Zr at the (11-23)[1-100] symmetric tilt grain boundary of hcp Ru, one impurity atom per 0.83 nm²; DFT (r2SCAN) (remark: this method missed its lab check); E_seg at the most favorable segregation site, relative to a substitutional site in bulk Ru (negative if bound) -1.60 eV
gaseous Mn(CF3)(CO)4⁺, doublet, cation of: tetracarbonyl(trifluoromethyl)manganese; PBE0-D3(BJ)//ωB97X-D3(BJ) (remark: a ground state's spin is unsure); electronic energy of the S = 3/2 state relative to the S = 1/2 state 0.05 eV; E_el(sextet) − E_el(doublet) 0.23 eV
single W adatom on the Cu(100) surface whose outermost layer is one-quarter Co; DFT (PBEsol) (remark: the same calculation in r2SCAN+rVV10 missed its lab check on metal adatoms; a lower site may have been missed; functionals disagree on its spin; the added element's arrangement is assumed; one such structure, met by chance); E_ads relative to the isolated atom, incorporated or surface-restructured configuration -7.018 eV
Al1 Os1 (Pm-3m), free-standing 0.45 nm diameter [110] nanowire, 5 atoms/cell, cell formula Al3Os2, 300 K, I ∥ wire axis; PBEsol on rescaled r2SCAN geometries (remark: not checked against measurements; partly reconstructed from the ideal cut); ballistic conductance G_b 2.85 G₀; ballistic Landauer conductance per cross-sectional area G/A 1.39 ×10¹⁵ S/m²; area-normalized ballistic conductance relative to bulk 1.02; (σ/τ)/(σ/τ)_bulk at equal constant τ 0.736; percentage of ballistic conductance carried by majority-spin electrons 49 %
stibnite Sb2S3 (Pnma), W_i; r2SCAN+rVV10 (remark: this charge state isn't settled); QTAIM charge of the W atom with the defect in the +6 charge state 1.77 e; QTAIM charge of the W atom with the defect in the +5 charge state 1.70 e; QTAIM charge of the W atom with the defect in the +3 charge state 1.39 e; QTAIM charge of the W atom with the defect in the 0 charge state 1.26 e; QTAIM charge of the W atom with the defect in the -1 charge state 1.19 e; QTAIM charge of the W atom with the defect in the -4 charge state 0.94 e
electron-induced cleavage of a free CF3CHFCF3 molecule into neutral CF3CHF, the CF3⁺ fragment ion and 2 outgoing electrons, parent molecule: 1,1,1,2,3,3,3-heptafluoropropane; CCSD(T)//ωB97X-D3(BJ); 0 K thermochemical limit for the reaction 13.05 eV
Cl diffusion along the Σ7 (321)[-111] symmetric tilt grain boundary in fcc Rh; DFT (PBEsol) (remark: the same calculation in r2SCAN missed its lab check); segregation energy relative to the most stable site in bulk Rh (negative = favourable) -1.61 eV
solid phase of HgI2, layered crystal, I41/amd, 8 formula units in the primitive cell; r2SCAN-D4//rev-vdW-DF2 (remark: the same calculation in rev-vdW-DF2 missed its lab check on differences between like compounds; melting and decomposition are ignored); decimal logarithm of the saturated vapour pressure in Pa at 25 °C 0.3; decimal logarithm of the saturated vapour pressure in Pa at 75 °C 2.1; decimal logarithm of the saturated vapour pressure in Pa at 125 °C 3.4; decimal logarithm of the saturated vapour pressure in Pa at 175 °C 4.5; T_sub(P_vap = 1 Torr) 350 K
sapphire (Al2O3), Zn_Al–V_O complex, 0 charge state, S = 1/2, symmetry close to C1; r2SCAN on HSE06 geometries; total spin population on the Al atoms 0.39 electrons; total spin population on the O atoms 0.34 electrons; total spin population on the Zn atoms 0.27 electrons
Ti diffusion along the coincidence interface of Rh(111) with Ti-terminated TiN(111), coincidence-site match of 16:13 surface cells, θ = 13.9°, TiN strain -0.4%, -0.4%; RPBE (remark: the same calculation in r2SCAN missed its lab check; an idealized interface; metastable, as the host can rebuild around the defect); substitutional titanium–rhodium vacancy pair energy relative to the most stable titanium state there 1.23 eV
elementary step Si3H8* ⟶ SiH3SiH2* + SiH3* on CoSi2(111) (Si termination) precovered with 3.6 CO/nm², lateral cell area: 1.12 nm²; rev-vdW-DF2; d_TS(Si–Si) of the breaking bond 2.67 Å; ν_imag of the transition state (magnitude, slab frozen) 123 cm⁻¹; Bader charge on the adsorbate in the transition state (net) 0.11 e; ZPE difference between transition state and initial state -0.02 eV
alpha-GeSe (Pnma), Ba_Ge; DD-RSH-CAM; nearest-neighbour Ba–Se distance, charge state 0 3.11 Å; off-center displacement of Ba (charge state 0) 0.56 Å
(101)-oriented alpha-cristobalite SiO2 with 4.9 Q3 Si-OH surface sites per nm², band of the O-H stretch of OH bonded to Hf (one mode per cell) at the reacting site after the step Hf-O-H* + Hf(NMe2)4 → Hf-O-Hf(NMe2)3* + HNMe2 (earlier: HfCl4 binds at O-H and loses Cl as HCl, then H2O replaces the grafted group's Cl with OH, releasing HCl (three times)), A_cell = 1.6 nm²; r2SCAN+rVV10 (remark: the product may have lower forms); average bond length for the stretching mode 0.958 Å; longitudinal interatomic force constant (Cartesian IFC) of the bond 51.3 eV/Å²
single lead adatom supported on monolayer PtSe2 in the 1T phase; HSE06+D3(BJ)//r2SCAN+rVV10 (remark: the same calculation in r2SCAN+rVV10 missed its lab check on metal adatoms; the program warned about an electronic state; may depend on the cell and k-mesh); adatom binding energy relative to the free atom (negative = bound) -1.628 eV
reaction cyclo[CCH2CHCHCHCHCH2CH]* → cyclo[CCCH2CHCHCHCHCH2]* + H* on Al/Cu-terminated θ-CuAl2(101); harmonic transition-state theory on RPBE//rev-vdW-DF2; log10(k_rev/s⁻¹) at 300 °C, per site at unit coverages 8.3
reaction of the F⁻ anion with Sn(OH)3–OSn(OH)3 (model compound for SnO2) that cleaves the Sn–O linkage in water, 2 additional explicit water molecules, 1 M etchant, alternative to the lowest pathway found, incoming group binds to the metal first; ωB97M-V/C-PCM//B3LYP-D4 (remark: this method missed its lab check; the metal has fewer neighbors than in many solids, so may react far more easily than its film; the metal may hold too few waters; ωB97M-V's barriers on metals are below measured ones; forms with a further bridge, which can be much lower, were left out); Gibbs energy of activation at 25 °C taken as the largest increase from the reactants or any preceding minimum 48.9 kJ mol⁻¹